DFT results

## Hf₂SSe₄TeZr in No. 8
r²SCAN+D3(BJ) results
energy of mixing from Hf2ZrSSe5 and Hf2ZrSTe5 in the Cm structure: 1.000 meV/atom